DFT-r2SCAN predicts that an ordered alloy with Si on 1 of 32 Ge sites in Ge (Fd-3m, #227) (neutral Ge31Si cell of symmetry I-43m, in tension along [111], other stresses relaxed) has a relative change in volume ΔV/V0 under 15% tensile strain of 12.2 %, a relative change in volume ΔV/V0 under 17.5% tensile strain of 14.5 % and a relative change in volume ΔV/V0 under 20% tensile strain of 17.0 %. ωB97M-V//r2SCAN+rVV10 predicts that the etch step (*N)HfF3 + HCl(g) → *NH + HfClF3(g) (HCl breaking the last Hf-N back bond; once the site has reacted with 2 HF; Hf in place of the reacting Si atom; the site also has a dative bond to *NH2) on β-Si3N4(0001) with 6.0 NH2 and 6.0 NH per nm² (1.50 nm² cell) (remark: not checked against measurements) has a ΔE_rxn (separated reactants → separated products) of 0.76 eV, a reaction energy before product desorption, relative to the separated reactants of -1.57 eV and a desorption energy of the product molecule of 2.33 eV. r2SCAN on HSE06 geometries predicts that a Ni_i center in alpha-Al2O3 (R-3c, #167) (charge +2, spin 1, about S6 symmetry, nucleus: Ni with 6 O at 1.97 Å and 2 Al at 2.24 Å, part of the defect and with the most spin) (remark: transition-metal guests' couplings missed their lab check; the orbital term is left out, and may be large) has a dipolar hyperfine parameter T for ⁶¹Ni (A∥ = A_iso + 2T) of 4.42 MHz. RPBE gives a single Mo adatom on Co(0001) with a quarter monolayer of C (remark: not checked against measurements; the adatom is metastable, as it's lower once it enters or rearranges the surface; it may sink or react before it hops; the added element's arrangement is assumed) a hopping barrier along the easiest diffusion direction of 1.603 eV. optB86b-vdW gives 4L GaS (AbbA/BccB/CbbC/BccB) (sites lettered from the bottom, anions in capitals) (remark: not checked against measurements) an Ev vs. top-surface vacuum level of -5.910 eV and a conduction-band minimum (CBM) measured from the upper-surface vacuum level of -4.106 eV. DD-r2SCAN gives Be_Ga-Zn_Ga in β-Ga2O3 (C2/m, #12) (in its lowest form at each charge) (remark: the supercell may bias an open shell's anisotropy; not checked against measurements) a strain derivative of the defect formation energy, dE_f/dε, for biaxial tension in the (001) plane, q = -1, EF at the VBM of 53 meV/% and a slope of defect formation energy vs. tensile strain, uniaxial stress along [100], charge -1, Fermi level at the valence band edge of 1 meV/%. PBEsol on HSE06 geometries gives Al_Zr-Y_Zr in m-ZrO2 (charge -1, spin 1/2, about C1 symmetry, nucleus: O with 1 Al at 1.89 Å, 1 Zr at 2.17 Å and 1 Y at 2.57 Å, with the most spin) (remark: this charge is never the stable one) a ¹⁷O isotropic hyperfine coupling constant of -37.1 MHz, a ¹⁷O anisotropic hfi parameter (A∥ − a)/2 of -74.0 MHz, a ¹⁷O nuclear quadrupole coupling e²Qq/h of -7.65 MHz and an atomic spin population (Voronoi partitioning) of 0.489 electrons. DFT-r2SCAN gives an O atom (bonded to 2 In and 1 Ga; 3.87 Å from the defect) at an O vacancy (charge 0; the missing O was bonded to 2 In and 1 Ga; nearest metals In at 1.9 Å, In at 2.1 Å, Ga at 2.2 Å, In at 3.6 Å and In at 3.6 Å) in amorphous indium gallium oxide with an atomic In:Ga ratio of 2:1 (remark: such values missed their lab check; a learned potential made the glass; it may ionize in a larger cell) a nuclear quadrupole coupling constant C_Q of ¹⁷O of 3.72 MHz and an EFG tensor asymmetry of 0.62. r2SCAN+rVV10 predicts that an isolated Al adatom on H-terminated 4H-SiC(0001) (one H per topmost Si) (remark: may depend on the cell and k-mesh) has a nearest-neighbor H distance at the saddle point of the minimum-barrier hop of 2.17 angstrom, a height above the topmost atom of the clean surface at the saddle point of the lowest-barrier hop of 2.01 angstrom, a Bader charge in the transition state (TS) of the easiest hop of 0.18 e and an abs(ms) of the adatom from Hirshfeld partitioning, saddle point of the lowest-barrier hop of 0.71 μ_B. harmonic transition-state theory on RPBE//rev-vdW-DF2 predicts that the dissociation of adsorbed CH3OH into adsorbed CH3O and H on Ru(10-15) with 1.8 preadsorbed ethylbenzene molecules per nm² (1.69 nm² cell, PhEt: ethylbenzene) (remark: any barrier to entering the layer is left out) has a base-10 logarithm of the reaction probability per incident gas molecule at 300 °C, if not blocked by the layer of -5.7. DFT-r2SCAN gives an O atom (bonded to 2 In and 2 Zn; 3.83 Å from the defect) at an O vacancy with one H 2.4 Å away (charge -1; as H on metal; the missing O was bonded to 2 In and 2 Zn; the metals nearest to the vacant site are In at 1.8 Å, Zn at 2.2 Å, In at 2.4 Å, Zn at 2.4 Å and Zn at 3.5 Å) in amorphous indium zinc oxide with an atomic In:Zn ratio of 1:2 (remark: such values missed their lab check; a learned potential made the glass; it may ionize in a larger cell; metals trap two of the electrons, and in HSE06 such forms are almost never as stable as charge +1) a nuclear quadrupole coupling constant C_Q of ¹⁷O of 1.48 MHz and an EFG tensor asymmetry of 0.17. PBEsol ΔSCF on r2SCAN+rVV10 geometries predicts that a C atom (in CH3Ga; bonded to 3 H and Ga) of the adsorbed product of the step O-H* + O-GaMe2* → (O)2GaMe* + CH4 (earlier: GaMe3 binds at O-H and loses Me as CH4) on hydroxylated (0001) surface of wurtzite ZnO with 5.6 bridging OH groups per nm² (coverage 0.92 per nm²) (remark: its lab check passed, but had no case like this; the slab has an unscreened polarization field; the slab's own field lowers the top's lines by roughly 0.2 eV against the substrate's; the product may have lower forms) has a BE(C 1s) relative to E_vac of the surface prior to adsorption (single-line experimental calibration) of 287.44 eV. r2SCAN with HSE06 band edges predicts that a P_Mg center in Mg1 Se8 Zn7 (F-43m, #216) (an ordered alloy) (remark: a charge may not be stable; the host's gap may be too narrow) has a double donor level (2+/+) above Ev of 0.53 eV and a double donor level (2+/+) below Ec of 1.97 eV. optB88-vdW//rev-vdW-DF2 predicts that H adatom on Si-terminated RhSi(011) (MnP type, b < a < c setting) with 20.2 Rh nm⁻² preadsorbed (1.58 nm² cell) (remark: the same calculation in rev-vdW-DF2 missed its lab check on clean surfaces) has a formation energy w.r.t. H2 gas of -0.48 eV and a weakening of adsorption relative to the clean surface (positive if weaker) of -0.17 eV. HSE06 on r2SCAN geometries gives Pt on Si's site at the 90° Shockley partial in Si (Fd-3m, #227) (Burgers vector 1/6⟨112⟩, line along ⟨110⟩, glide plane (111), core structure: glide set, with the single-period reconstruction, one defect per 15.4 Å of line) (remark: the same calculation in r2SCAN missed its lab check) a defect–dislocation binding energy at EF = EV + 0.1 eV, positive for attraction of 1.41 eV and a defect–dislocation binding energy at EF = EV + 0.98 eV, positive for attraction of 1.66 eV. r2SCAN on HSE06 geometries gives Y_Zr-V_O in Hf1 O4 Zr1 (Pc, #7) (polar orthorhombic phase, Hf and Zr in alternate (001) planes, charge +2, spin 1/2, on the O site with 1 Hf and 2 Zr at a mean 2.11 Å, about C1 symmetry) a total hafnium spin population of -0.03 electrons, a total oxygen spin population of 1.04 electrons, a total yttrium spin population of 0.00 electrons and a total zirconium spin population of -0.01 electrons. DFT-r2SCAN gives an O atom (bonded to 3 In and 1 Ga; 3.19 Å from the defect) at interstitial H (charge -1; as a hydroxyl; nearest metals Ga at 2.4 Å, In at 2.7 Å, Ga at 2.8 Å, Ga at 3.0 Å and Ga at 3.0 Å) in amorphous In-Ga-Zn-O (In:Ga:Zn = 3:2:1) (remark: not checked against measurements; a learned potential made the glass; metals trap two of the electrons, and in HSE06 such forms are almost never as stable as charge +1; without the cell's charged background, about 0.2 eV higher per unit of positive charge; with the core hole its sign may differ) an O 1s XPS binding energy shift (initial-state approximation) referenced to the mean of all O sites in the defect-free film of -0.02 eV and a defect-induced initial-state shift in the O 1s binding energy of the same atom of 0.18 eV. DFT-r2SCAN gives a Ga atom (bonded to 4 O at 1.83 to 1.86 Å) in amorphous In-Ga-Zn-O (In:Ga:Zn = 1:4:1) (defect-free, quenched sample 6) (remark: such values missed their lab check; a learned potential made the glass) a quadrupole interaction constant C_Q of the ⁷¹Ga nucleus of 6.1 MHz and an EFG tensor asymmetry of 0.77. PBEsol on r2SCAN geometries predicts that vacancy-assisted iridium migration in Si2 Ti1 (Fddd, #70) (starting from Ir on Si's site and a vacancy of Si, whose lowest pair has Ir moved to Ti's site, axes a < b < c) (remark: not checked against measurements; the host rearranges differently round the pair and the lone vacancy) has a solute–vacancy binding enthalpy at 0 K (positive when the pair is bound) of 1.29 eV. LAK on r2SCAN geometries predicts that a Ga atom (with a share of the trapped electrons; neighbours O at 1.81, 1.89 and 1.91 Å; nearest metal In at 2.48 Å; 2.23 Å from the defect) at an O vacancy holding one H (charge -1; as H on metal; the missing O was bonded to 1 In and 2 Ga; nearest metals In at 1.8 Å, Ga at 2.0 Å, Ga at 2.2 Å, Ga at 3.3 Å and Ga at 3.5 Å) in amorphous indium gallium oxide with an atomic In:Ga ratio of 1:5 (remark: such values missed their lab check; a learned potential made the glass; metals trap two of the electrons, and in HSE06 such forms are almost never as stable as charge +1) has a quadrupole interaction constant C_Q of the ⁷¹Ga nucleus of -25.5 MHz and an EFG tensor asymmetry of 0.17. HSE06 ΔSCF on r2SCAN+rVV10 geometries gives a surface N atom (bonded to 2 H and Al, and to Mg of the adsorbate; donating an H bond to N; level with the adsorbate-free surface's top heavy atom) beside the adsorbed product of the step N-H* + MgCp2 → N-Mg(C5H5)* + CpH on AlN(10-10), with one NH2 on each top Al and one H on each top N (coverage 1.08 per nm²) (remark: its lab check passed, but had no case like this; the product may have lower forms) a BE(N 1s) relative to E_vac of the surface prior to adsorption (single-line experimental calibration) of 402.45 eV and an EB(N 1s) − EB(substrate N 1s) of 1.51 eV. HSE06 on r2SCAN geometries gives a Ga atom (neighbours O at 1.80, 1.80 and 1.81 Å; H at 1.67 Å; nearest metal Ga at 3.05 Å; 1.67 Å from the defect) at an O vacancy holding two H (charge 0; as two H on metals; the missing O was bonded to 2 Ga and 1 Zn; nearest metals Ga at 1.8 Å, Ga at 1.9 Å, Zn at 2.5 Å, Ga at 2.6 Å and Zn at 3.2 Å) in amorphous In-Ga-Zn-O (In:Ga:Zn = 1:3:6) (remark: such values missed their lab check; a learned potential made the glass) a quadrupole interaction constant C_Q of the ⁷¹Ga nucleus of 16.8 MHz and an EFG tensor asymmetry of 0.46. RPBE ΔSCF on r2SCAN+rVV10 geometries predicts that a surface Ta atom (bonded to 10 Ta, and to O of the adsorbate; 0.1 Å above the adsorbate-free surface's top heavy atom; one of 4 alike) beside reacted H2O2 (split into 2 × OH (on Ta)) on pristine tantalum (110) substrate (coverage 0.81 per nm²) (remark: other products may be lower) has a Ta 4f7/2 binding energy (referenced to the Fermi level, calibrated to one measured line) of 22.13 eV and an EB(Ta 4f7/2) − EB(substrate Ta 4f7/2) of 0.57 eV. DFT-r2SCAN gives interstitial B at the coincidence interface of tetragonal MoSi2(110) with Si-terminated 3C-SiC(111) (one solute atom per 0.71 nm², matched at 4:9 surface cells, rotated by 0.1°, SiC strained by -2% and -2.3%) (remark: not checked against measurements; an idealized interface, with no sites tried inside the SiC; a lower, rearranged form isn't counted) an E_seg,FS (interstitial site in bulk MoSi2, solute on the MoSi2 fracture surface, negative if favourable) of -1.31 eV. DFT-r2SCAN gives Zn2SnO4 (P4122) with Zr on 3.12% of the Zn sites (7.7×10²⁰ cm⁻³) (periodic array of neutral dopants, site beside 6 O, at the undoped r2SCAN lattice, site symmetry 2, no spin-orbit coupling) (remark: not checked against measurements; another form is close in energy, and other methods may prefer it) an εF − εc for the undoped host with a jellium background at matched electron concentration of 1.388 eV. rev-vdW-DF2 on r2SCAN+rVV10 geometries predicts that one H2 molecule in CaMgSi2O6 in the amorphous state (remark: not checked against measurements; a learned potential made the glass; in some cells a lower path may be missing, or one of the path's saddles is unconfirmed, so the barrier may be too low) has a median permeation activation energy EP (5 cells, maximum along the most favorable pathway through the glass, measured from the free gas) of 1.05 eV and a median diffusion barrier over 5 cells (highest point on the lowest-barrier path through the glass, relative to the lowest-energy site) of 1.09 eV. DFT-PBEsol predicts that Ru_Nb-V_Nb in body-centered cubic Nb (in the lowest form on its migration path) (remark: this method missed its lab check) has a P_min, lowest principal value of the elastic dipole tensor Pij (P > 0 for expansion) of -15.0 eV, an intermediate principal elastic dipole component (sign convention: positive = expansive) of -15.0 eV and a highest principal component of the elastic dipole tensor, P_max (positive for expansion of the host) of -13.9 eV. rev-vdW-DF2 gives the reaction Co(acac)2* → Co(acac)* + acac* on Co/Si-terminated CoSi2(110) (acac: acetylacetonate) (remark: this method puts whole depositions too far uphill) a ΔE of reaction with adsorbates at infinite separation of -1.63 eV. rev-vdW-DF2//r2SCAN+rVV10 predicts that the reaction SiH4(g) + H* → SiH3* + H2(g) (exchange with a surface group; the molecule's H atom bonds to the surface group's H atom, and the rest of the molecule stays on the surface) at a surface N atom on H/InN(000-1) (H on three top atoms in four, 1.30 nm² cell) (remark: not checked against measurements) has a reactant adsorption energy (negative if bound) of -0.41 eV, a ΔE_rxn from the separated reactants to the separated products of -0.35 eV, a reaction energy ΔE, separated reactants → adsorbed products (before desorption) of -0.44 eV and a desorption energy E_des (gaseous product) of 0.09 eV. RPBE//r2SCAN+rVV10 gives the reaction N2H4 → NHNH2* + H* (dissociative adsorption) on clean copper (111) surface (0.88 nm² cell) (remark: r2SCAN+rVV10 missed its lab check on barriers) an activation energy from the adsorbed state of 1.33 eV, an apparent activation energy (TS relative to the separated reactants) of 1.37 eV, a reverse activation barrier Ea(rev) of 1.00 eV and an Ea,overall (largest energy increase from any state to a later one) of 1.37 eV. HSE06 on r2SCAN geometries gives a recoiling Sb atom in Ga1 Sb1 (F-43m, #216) (bonded to 4 Ga, 144-atom cell at 0 K, kicked along [0.32 -0.48 1], 26° from pointing at a bonded neighbour, on a line that passes 1.2 Å from the Ga atom 2.4 Å ahead, one trajectory after a recoil of 11.9 eV) (remark: not checked against measurements) an excess energy of the relaxed damaged cell over the undamaged cell of 4.66 eV. DD-PBE0 on HSE06 geometries predicts that Cd_Ga-Zn_Ga in zinc-blende GaP (F-43m, #216) (charge -1, spin 1/2, about Cs symmetry, nucleus: Ga with 4 P at 2.31 to 2.37 Å, 2.31 Å from the atom with the most spin, mean of 2 alike) has an atomic spin population (Voronoi partitioning) of 0.001 electrons.